Computed values

Calculations on Sn substituting for Al (6-fold site) in CaAl2SiO6 (Cc) (1 in 8) with DFT-HSE06 yield a substitution energy of 6.1 eV.
Calculations on a substitutional Sn impurity at the As site (Sn_As) (site 1 of 2) in In3As2Sb (P63mc) (1 out of 12) with DFT-PBEsol yield a substitution energy of 0.9 eV.
With DFT-PBEsol, we obtain for a substitutional Bi impurity at the Pb site (Bi_Pb) (site 4 of 5) in SnPb5SSe5 (P1) (1 out of 15) (remark: doubtful) a substitution energy of 0.5 eV.
With DFT-HSE06, we obtain for Ge substituting for Al (next to 2 P and 2 Sb) in Al3P2Sb (I-4m2) (1 in 15) (remark: doubtful: it includes the strain energy of another functional's geometry) a substitution energy of 1.9 eV.